DFT results

α-cristobalite SiO2(101) with 4.9 single silanols per nm², C atom (in C7H14HfN3; bonded to H, 2 C and Hf; one of 5 alike) of the adsorbed product of the step O-Hf(C5H5)(NMe2)2* + N2H4 → O-Hf(C5H5)(NMe2)(NHNH2)* + HNMe2 (earlier: HfCp(NMe2)3 binds at O-H and loses NMe2 as HNMe2), coverage 0.61 per nm²
functional: HSE06 ΔSCF on r2SCAN+rVV10 geometries
remark: its lab check passed, but had no case like this; the product may have lower forms
core-level C 1s binding energy (from the vacuum level of the adsorbate-free surface, calibrated to one measured line): 290.63 eV